DFT results

1. BaIrIn$_{6}$ (P4/mmm): r2SCAN meta-GGA volumetric mass density 8.05 g/cc, decomposition energy ΔE$_{d}$ (compound minus competing phases) 27 meV per atom, atomization energy per atom 3.35 eV atom⁻¹, DOS at E$_{F}$ 0.35 per eV per atom
2. Hf$_{5}$Bi$_{4}$ (P6$_{3}$/mcm): r2SCAN meta-GGA volumetric mass density 13.64 g/cc, decomposition energy ΔE$_{d}$ (compound minus competing phases) 137 meV per atom, atomization energy per atom 4.65 eV atom⁻¹, DOS at E$_{F}$ 0.62 per eV per atom
3. Zr3SnC (Cmcm): r2SCAN meta-GGA volumetric mass density 7.05 g/cc, decomposition energy ΔE$_{d}$ (compound minus competing phases) -20 meV per atom, atomization energy per atom 6.36 eV atom⁻¹, DOS at E$_{F}$ 0.48 per eV per atom
4. Ti6C2O (P42/mnm): r2SCAN meta-GGA volumetric mass density 4.73 g/cc, decomposition energy ΔE$_{d}$ (compound minus competing phases) 3 meV per atom, atomization energy per atom 6.30 eV atom⁻¹, DOS at E$_{F}$ 0.50 per eV per atom
5. CaFeF$_{5}$ (P2$_{1}$/c): r2SCAN+U volumetric mass density 3.19 g/cc, decomposition energy ΔE$_{d}$ (compound minus competing phases) 15 meV per atom; vs experiment: density = 3.22 g/cm³
6. Ni$_{11}$NbO$_{8}$(BO$_{3}$)$_{4}$ (C2/c): r2SCAN+U volumetric mass density 5.38 g/cc, decomposition energy ΔE$_{d}$ (compound minus competing phases) -7 meV per atom
7. Sc$_{2}$Mo (Cmcm): r2SCAN meta-GGA volumetric mass density 4.87 g/cc, decomposition energy ΔE$_{d}$ (compound minus competing phases) 186 meV per atom, atomization energy per atom 4.38 eV atom⁻¹, DOS at E$_{F}$ 1.06 per eV per atom
8. Cd$_{3}$Zr$_{2}$O$_{7}$ (Cmc2$_{1}$): r2SCAN+rVV10 volumetric mass density 6.74 g/cc, decomposition energy ΔE$_{d}$ (compound minus competing phases) 56 meV per atom, atomization energy per atom 5.47 eV atom⁻¹
9. Mn$_{3}$Ru (Fm$\bar{3}$m): r2SCAN meta-GGA volumetric mass density 7.88 g/cc, decomposition energy ΔE$_{d}$ (compound minus competing phases) 36 meV per atom, atomization energy per atom 4.11 eV atom⁻¹, DOS at E$_{F}$ 0.61 per eV per atom
10. Sr$_{3}$CuMnO$_{6}$ (C2/c): r2SCAN+U volumetric mass density 5.46 g/cc, decomposition energy ΔE$_{d}$ (compound minus competing phases) 16 meV per atom
11. Hf$_{2}$ZrN$_{2}$ (R$\bar{3}$m): r2SCAN meta-GGA volumetric mass density 11.24 g/cc, decomposition energy ΔE$_{d}$ (compound minus competing phases) -3 meV per atom, atomization energy per atom 7.21 eV atom⁻¹, DOS at E$_{F}$ 0.27 per eV per atom
12. Cu$_{2}$AlBS$_{4}$ (I$\bar{4}$): r2SCAN meta-GGA volumetric mass density 3.77 g/cc, decomposition energy ΔE$_{d}$ (compound minus competing phases) 12 meV per atom, atomization energy per atom 4.36 eV atom⁻¹
13. Fe$_{8}$In$_{2}$Si (C2/m): r2SCAN meta-GGA volumetric mass density 7.94 g/cc, decomposition energy ΔE$_{d}$ (compound minus competing phases) 136 meV per atom, atomization energy per atom 4.21 eV atom⁻¹, DOS at E$_{F}$ 0.39 per eV per atom
14. Pb$_{3}$Ti$_{2}$O$_{7}$ (I4/mmm): r2SCAN meta-GGA volumetric mass density 8.63 g/cc, decomposition energy ΔE$_{d}$ (compound minus competing phases) 67 meV per atom, atomization energy per atom 5.40 eV atom⁻¹
15. Li$_{2}$La$_{2}$Si$_{3}$ (Cmcm): r2SCAN meta-GGA volumetric mass density 4.23 g/cc, decomposition energy ΔE$_{d}$ (compound minus competing phases) -12 meV per atom, atomization energy per atom 4.26 eV atom⁻¹, DOS at E$_{F}$ 0.14 per eV per atom
16. ZnGaPS (R3m): r2SCAN+rVV10 volumetric mass density 4.16 g/cc, atomization energy per atom 3.55 eV atom⁻¹
17. PdTeI (P4$_{2}$/mmc): r2SCAN+rVV10 volumetric mass density 6.81 g/cc, decomposition energy ΔE$_{d}$ (compound minus competing phases) -36 meV per atom, atomization energy per atom 3.15 eV atom⁻¹, DOS at E$_{F}$ 0.31 per eV per atom
18. Zr$_{3}$Ag$_{4}$Zn$_{2}$ (Cccm): r2SCAN+rVV10 volumetric mass density 8.74 g/cc, decomposition energy ΔE$_{d}$ (compound minus competing phases) 22 meV per atom, atomization energy per atom 3.94 eV atom⁻¹, DOS at E$_{F}$ 0.33 per eV per atom
19. Nb$_{4}$CoSi (P4/mcc): r2SCAN meta-GGA volumetric mass density 7.97 g/cc, decomposition energy ΔE$_{d}$ (compound minus competing phases) 25 meV per atom, atomization energy per atom 6.18 eV atom⁻¹, DOS at E$_{F}$ 0.88 per eV per atom
20. Sc3TaN4 (Pm-3m): r2SCAN meta-GGA volumetric mass density 7.04 g/cc, decomposition energy ΔE$_{d}$ (compound minus competing phases) 56 meV per atom, atomization energy per atom 6.87 eV atom⁻¹, DOS at E$_{F}$ 0.20 per eV per atom
21. α-V$_{2}$O$_{5}$ (Pmmn): r2SCAN meta-GGA volumetric mass density 3.39 g/cc, decomposition energy ΔE$_{d}$ (compound minus competing phases) 12 meV per atom, atomization energy per atom 5.83 eV atom⁻¹; vs experiment: density = 3.357 g/cm³, cohesive energy = 3802 kJ/mol (orthorhombic, atomization energy at 0 K)
22. Mg$_{3}$Ag$_{7}$Ga$_{2}$ (I4/mmm): r2SCAN meta-GGA volumetric mass density 7.75 g/cc, decomposition energy ΔE$_{d}$ (compound minus competing phases) 14 meV per atom, atomization energy per atom 2.69 eV atom⁻¹, DOS at E$_{F}$ 0.27 per eV per atom
23. Ag2BeSiTe4 (I-4): r2SCAN meta-GGA volumetric mass density 5.64 g/cc, decomposition energy ΔE$_{d}$ (compound minus competing phases) -1 meV per atom, atomization energy per atom 3.11 eV atom⁻¹
24. Ni$_{6}$GeO$_{8}$ (Fm$\bar{3}$m): r2SCAN+U volumetric mass density 6.31 g/cc, decomposition energy ΔE$_{d}$ (compound minus competing phases) 10 meV per atom
25. Y$_{4}$CoCu$_{3}$ (Pmm2): r2SCAN meta-GGA volumetric mass density 5.91 g/cc, decomposition energy ΔE$_{d}$ (compound minus competing phases) 28 meV per atom, atomization energy per atom 4.30 eV atom⁻¹, DOS at E$_{F}$ 0.69 per eV per atom
26. Cs$_{2}$Ag$_{2}$ZrSe$_{4}$ (C222): r2SCAN+rVV10 volumetric mass density 5.24 g/cc, decomposition energy ΔE$_{d}$ (compound minus competing phases) -10 meV per atom, atomization energy per atom 3.90 eV atom⁻¹
27. cubic pyrochlore Y$_{2}$Ge$_{2}$O$_{7}$: r2SCAN+U volumetric mass density 5.93 g/cc, decomposition energy ΔE$_{d}$ (compound minus competing phases) -48 meV per atom
28. orthorhombic GeS: rev-vdW-DF2 volumetric mass density 4.16 g/cc, decomposition energy ΔE$_{d}$ (compound minus competing phases) -82 meV per atom; vs experiment: density = 4.24 g/cm³ (single crystal, 298 K)
29. PrBi$_{3}$Se$_{6}$ (P2$_{1}$/m): r2SCAN+rVV10 volumetric mass density 7.34 g/cc, decomposition energy ΔE$_{d}$ (compound minus competing phases) 24 meV per atom
30. C36 ZrFe$_{2}$: r2SCAN meta-GGA volumetric mass density 7.50 g/cc, decomposition energy ΔE$_{d}$ (compound minus competing phases) -79 meV per atom, atomization energy per atom 5.20 eV atom⁻¹, DOS at E$_{F}$ 0.61 per eV per atom; vs experiment: ZrFe2 (Fd-3m): density = 7.69 g/cm³
31. ScNiP (Pnma): r2SCAN meta-GGA volumetric mass density 5.39 g/cc, decomposition energy ΔE$_{d}$ (compound minus competing phases) -68 meV per atom, atomization energy per atom 5.30 eV atom⁻¹, DOS at E$_{F}$ 0.05 per eV per atom
32. Bi2O2S (Pnnm): r2SCAN+rVV10 volumetric mass density 9.09 g/cc, decomposition energy ΔE$_{d}$ (compound minus competing phases) -45 meV per atom, atomization energy per atom 3.89 eV atom⁻¹